Relaxed structures from a DFT study of antisite disorder in LaSi2 (I41/amd); long-range order parameter 0.74, where 1 is ordered and 0 random

They can include metastable forms, forms that only their symmetry keeps from distorting, and reference structures, such as a clean host or a free molecule. Many lattices were held, and may come from another functional. Learned potentials proposed many of the starting structures, and made any amorphous part.

A periodic cell (64 La and 128 Si atoms), relaxed in PBEsol with the lattice free:
192
Lattice="10.6845 -6.524 6.9865 -8.5908 0.0251 14.0741 -6.2909 -15.0022 -6.9646" pbc="T T T"
Si -6.271 -15.214 -5.633
La -4.601 -10.381 -3.661
La -4.121 -14.886 -3.387
Si -1.277 -13.614 -2.459
Si -2.555 -17.752 -2.428
Si -6.239 -12.736 -2.171
Si -2.17 -8.681 -2.104
Si -4.406 -16.951 -1.101
Si -4.291 -8.596 -0.996
La -3.285 -11.7 -0.891
Si -0.316 -12.197 -0.826
Si 0.816 -16.688 -0.561
Si 0.569 -8.045 -0.593
Si -0.876 -9.932 -0.383
La 2.207 -19.477 0.098
La -2.005 -15.319 0.067
La 2.288 -10.67 0.111
La -6.519 -10.576 0.109
La -6.383 -14.883 0.224
La -2.028 -6.467 0.19
Si 1.827 -15.175 1.102
Si 4.183 -17.364 1.161
Si 0.297 -13.193 1.21
Si -4.276 -17.236 1.3
Si -0.171 -17.511 1.367
Si -8.521 -12.72 1.417
Si -4.064 -8.727 1.395
Si -4.209 -13.111 1.46
Si -2.139 -10.386 1.588
Si 0.394 -7.916 1.777
Si 4.004 -15.06 2.12
Si 4.292 -19.481 2.411
Si 4.422 -10.78 2.41
Si 0.135 -10.546 2.352
Si 4.336 -6.607 2.385
Si 0.044 -19.513 2.513
Si -0.101 -15.33 2.508
Si -4.184 -15.189 2.52
Si -8.589 -14.954 2.546
Si -4.132 -6.416 2.454
La 0.74 -3.262 2.469
Si 1.922 -6.055 2.806
Si -0.48 -5.976 2.821
La -6.286 -8.263 3.429
La -1.897 -13.131 3.517
La -4.399 -10.86 3.486
La -8.417 -10.44 3.525
La 2.161 -21.461 3.611
La -2.135 -17.335 3.641
La 2.12 -17.255 3.602
La -6.416 -17.196 3.644
La 2.166 -12.891 3.553
La 6.563 -8.781 3.596
La -10.752 -12.997 3.691
La 2.402 -8.887 3.67
La -6.416 -13.271 3.751
La -1.967 -8.326 3.827
Si 5.344 -13.016 3.855
La -2.415 -4.153 3.874
Si 4.25 -15.022 4.667
Si 4.517 -6.732 4.74
Si -0.155 -1.632 4.712
Si 0.039 -15.129 4.84
Si -12.772 -14.952 4.793
Si 4.472 -10.909 4.819
Si -0.026 -10.839 4.752
Si 0.02 -19.386 4.872
Si -8.541 -15.078 4.922
Si -4.283 -15.138 4.878
Si -4.486 -6.354 4.85
Si 1.91 -4.455 4.908
Si -4.332 -2.06 4.879
Si -0.155 -6.292 5.235
La -7.649 -6.432 5.366
Si 2.346 -6.697 5.741
Si -2.287 -10.817 5.768
Si -6.419 -10.717 5.816
Si -10.558 -10.641 5.753
Si -2.119 -15.178 5.933
Si 2.178 -15.021 5.881
Si -8.438 -12.166 5.883
Si 2.163 -10.907 5.877
Si 6.515 -6.573 5.924
Si 2.217 -19.414 5.977
Si -10.63 -15.028 6.04
Si 6.603 -10.9 5.982
Si -6.42 -15.181 6.113
Si -2.393 -6.262 6.068
La -0.474 -3.595 6.854
La 4.136 -4.538 7.049
La -8.504 -17.322 7.123
La -4.226 -17.317 7.099
La 0.08 -17.224 7.141
La -4.297 -12.963 7.088
La -0.025 -12.959 7.073
La 4.396 -12.927 7.094
La 0.025 -8.88 7.115
La 4.382 -8.811 7.072
La -4.285 -8.605 7.099
La 8.55 -8.634 7.052
La 0.023 -21.488 7.164
La -12.702 -12.873 7.247
La -4.494 -4.251 7.208
La -8.686 -8.801 7.278
Si 0.206 -6.065 7.74
Si -9.618 -12.541 7.854
Si -2.098 -19.4 8.191
Si 2.183 -10.904 8.223
Si -6.375 -10.761 8.234
Si -2.162 -10.829 8.182
Si 2.373 -6.818 8.216
Si -6.521 -6.491 8.245
Si -2.139 -15.116 8.284
Si 2.114 -15.023 8.252
Si 6.556 -10.797 8.322
Si -10.926 -10.609 8.306
Si 6.324 -6.583 8.279
Si -2.39 -1.969 8.321
Si -2.146 -6.424 8.409
Si -6.534 -2.142 8.364
Si -6.511 -15.027 8.527
Si -10.54 -14.948 8.455
Si 1.786 -4.489 9.173
Si -6.392 -8.64 9.334
Si -6.28 -17.364 9.374
Si -2.042 -17.309 9.417
Si -2.191 -12.909 9.395
Si 2.13 -8.817 9.443
Si -2.157 -8.711 9.381
Si -2.279 -4.15 9.383
Si -8.382 -13.644 9.511
Si 2.129 -12.938 9.48
Si 6.417 -8.633 9.473
Si -6.538 -4.371 9.505
Si -6.181 -12.76 9.583
Si -10.845 -8.515 9.552
Si -11.197 -12.35 10.117
La -4.129 -15.135 10.55
La -8.611 -10.697 10.53
La 4.374 -10.667 10.453
La -4.19 -19.423 10.6
La -0.174 -14.892 10.598
La -0.011 -10.845 10.603
La -4.212 -10.732 10.61
La -0.036 -6.639 10.647
La 4.172 -6.562 10.598
La -4.313 -6.524 10.587
La -4.412 -2.174 10.646
La -8.743 -16.166 10.684
La -8.547 -6.574 10.815
Si 2.065 -4.41 11.605
Si -6.436 -8.829 11.662
Si -2.144 -4.39 11.71
Si -6.263 -17.383 11.78
Si -2.084 -17.265 11.796
Si -2.111 -12.874 11.808
Si 2.111 -8.805 11.82
Si -2.136 -8.681 11.782
Si -6.524 -4.43 11.87
La -6.84 -14.03 12.392
Si -4.243 -4.361 12.815
Si -0.005 -4.393 12.842
Si -4.205 -17.237 12.918
Si -4.22 -12.794 12.934
Si -4.275 -8.625 12.925
Si 0.034 -12.931 13.005
Si -0.015 -8.703 12.959
Si 4.214 -8.639 12.971
Si -5.989 -6.733 13.046
Si -8.524 -4.296 13.32
La -6.399 -2.039 13.866
La 2.049 -6.551 14.029
La -2.225 -15.035 14.096
La -2.129 -6.524 14.06
La -2.08 -10.787 14.186
La 1.964 -10.701 14.356
Si -6.476 -5.104 14.682
Si -0.044 -4.471 15.205
Si -4.23 -4.42 15.173
Si -4.183 -8.668 15.318
Si -0.008 -8.696 15.339
Si 0.016 -12.929 15.432
Si -4.155 -12.839 15.366
Si -4.728 -2.32 16.262
Si 0 -6.57 16.397
Si 4.155 -6.482 16.378
Si -1.257 -11.873 17.161
La -2.156 -4.587 17.535
La 2.106 -8.657 17.693
Si 0.004 -6.543 18.776
Si 0.097 -10.828 18.862
Si 2.094 -6.454 19.989
